Within G0W0@r2SCAN (with r2SCAN's spin-orbit coupling added), ZnMgO<sub>2</sub> (Cmmm, no. 65) is found to have a calculated least direct gap by G0W0 with spin-orbit coupling of 4.66 eV and a calculated excess of the least direct gap over the band gap by G0W0 with spin-orbit coupling of 0.04 eV.

AlGeO<sub>3</sub> (P2<sub>1</sub>/c, no. 14) was studied in G0W0@r2SCAN (with r2SCAN's spin-orbit coupling added), where its calculated least direct gap by G0W0 with spin-orbit coupling equals 7.36 eV and its calculated excess of the least direct gap over the band gap by G0W0 with spin-orbit coupling equals 0.00 eV.

Within G0W0@r2SCAN (with r2SCAN's spin-orbit coupling added), wurtzite gallium nitride is found to have a calculated least direct gap by G0W0 with spin-orbit coupling of 3.50 eV and a calculated excess of the least direct gap over the band gap by G0W0 with spin-orbit coupling of 0.00 eV.

Within G0W0@r2SCAN (with r2SCAN's spin-orbit coupling added), Ga<sub>2</sub>Sr<sub>3</sub>P<sub>4</sub> (C2/c, no. 15) is found to have a calculated least direct gap by G0W0 with spin-orbit coupling of 2.13 eV and a calculated excess of the least direct gap over the band gap by G0W0 with spin-orbit coupling of 0.10 eV.

Within G0W0@r2SCAN (with r2SCAN's spin-orbit coupling added), Nb<sub>2</sub>MgO<sub>4</sub> (Pnnm, no. 58) is found to have a calculated least direct gap by G0W0 with spin-orbit coupling of 2.27 eV and a calculated excess of the least direct gap over the band gap by G0W0 with spin-orbit coupling of 0.05 eV.

Within G0W0@r2SCAN (with r2SCAN's spin-orbit coupling added), cesium strontium iodide (Cmcm, no. 63) is found to have a calculated least direct gap by G0W0 with spin-orbit coupling of 6.03 eV and a calculated excess of the least direct gap over the band gap by G0W0 with spin-orbit coupling of 0.00 eV.

SnHgTl<sub>2</sub>Te<sub>4</sub> (I-42m, no. 121) was studied in G0W0@r2SCAN (with r2SCAN's spin-orbit coupling added), where its calculated least direct gap by G0W0 with spin-orbit coupling equals 0.89 eV and its calculated excess of the least direct gap over the band gap by G0W0 with spin-orbit coupling equals 0.34 eV.

Within G0W0@r2SCAN (with r2SCAN's spin-orbit coupling added), Ca2InGa2GeSi2O12F (P21/m) is found to have a calculated least direct gap by G0W0 with spin-orbit coupling of 6.28 eV and a calculated excess of the least direct gap over the band gap by G0W0 with spin-orbit coupling of 0.00 eV.